Simulation summary

cubic Al [#225], Mo diffusion by exchange with a vacancy, on Al's site, paired with a vacancy of Al | r²SCAN (remark: this method missed its lab check on differences between solutes) | activation energy of diffusion with equilibrium vacancies 3.18 eV | activation energy of diffusion at a fixed vacancy concentration 2.45 eV
hexagonal MoC [#187], Ir diffusion by exchange with a vacancy, on C's site, paired with a vacancy of C, rich limits set by the pure elements or spontaneous vacancies, ignoring other compounds | r²SCAN (remark: this method missed its lab check; may not be converged with the cell's size; an upper bound; diffusion in real samples may be far faster) | activation energy of diffusion with equilibrium vacancies (Mo-rich) 3.70 eV | activation energy of diffusion with equilibrium vacancies (C-rich) 4.12 eV
cubic HfC [#225], Sc diffusion by exchange with a vacancy, on Hf's site, paired with a vacancy of Hf, rich limits set by the pure elements or spontaneous vacancies, ignoring other compounds | PBEsol on r²SCAN geometries (remark: the same calculation in r2SCAN missed its lab check; a lower path may be missing; diffusion in real samples may be far faster) | activation energy of diffusion with equilibrium vacancies (Hf-rich) 13.24 eV | activation energy of diffusion with equilibrium vacancies (C-rich) 12.02 eV
tetragonal WSi2 [#139], Bi diffusion by exchange with a vacancy, on Si's site, paired with a vacancy of Si, rich limits set by the pure elements or spontaneous vacancies, ignoring other compounds | RPBE on r²SCAN geometries (remark: the same calculation in r2SCAN missed its lab check; may not be converged with the cell's size; diffusion in real samples may be far faster) | activation energy of diffusion with equilibrium vacancies (W-rich) 1.21 eV | activation energy of diffusion with equilibrium vacancies (Si-rich) 1.66 eV
cubic Ag [#225], Ag diffusion via vacancies, self-diffusion | PBEsol on r²SCAN geometries | activation energy of diffusion with equilibrium vacancies 1.70 eV
orthorhombic NiSi [#62], Rh diffusion by exchange with a vacancy, starting from Rh on Si's site and a vacancy of Si, whose lowest pair has Rh moved to Ni's site, axes b < a < c, rich limits set by the pure elements or spontaneous vacancies, ignoring other compounds | PBEsol on r²SCAN geometries (remark: the same calculation in r2SCAN missed its lab check; may not be converged with the cell's size; an upper bound; diffusion in real samples may be far faster) | activation energy of diffusion with equilibrium vacancies (Ni-rich) 1.45 eV | activation energy of diffusion with equilibrium vacancies (Si-rich) 2.63 eV
orthorhombic TiSi2 [#63], Zr diffusion by exchange with a vacancy, on Ti's site, paired with a vacancy of Ti, axes a < c < b, rich limits set by the pure elements or spontaneous vacancies, ignoring other compounds | RPBE on r²SCAN geometries (remark: the same calculation in r2SCAN missed its lab check; an upper bound; diffusion in real samples may be far faster) | activation energy of diffusion with equilibrium vacancies (Ti-rich) 7.49 eV | activation energy of diffusion with equilibrium vacancies (Si-rich) 6.11 eV
hexagonal VN [#187], La diffusion by exchange with a vacancy, on V's site, paired with a vacancy of V, rich limits set by the pure elements or spontaneous vacancies, ignoring other compounds | optB86b-vdW on r²SCAN geometries (remark: the same calculation in r2SCAN missed its lab check; a structure wasn't relaxed in its final electronic state; diffusion in real samples may be far faster) | activation energy of diffusion with equilibrium vacancies (V-rich) 5.96 eV | activation energy of diffusion with equilibrium vacancies (N-rich) 3.23 eV